Crystal  Functional  Remark  Static dielectric constant
silicon boron aluminum oxide glass (B/(Si+B+Al) = 0.44, Al/(Si+B+Al) = 0.06)  r2SCAN  a learned potential made the glass  3.72